Simulation summary

We ran r²SCAN on YSbSi2As8Te6 (space group P-1) and found that its density is 4.59 g/cc, its decomposition energy (negative if stable) is 7 meV/atom and its atomization energy per atom is 3.21 eV per atom.
We ran RPBE on the orthorhombic CaGe(010) surface (space group Cmcm) (slab: large) and found that its adsorption energy of atomic hydrogen at the GGA-RPBE level is 0.07 eV.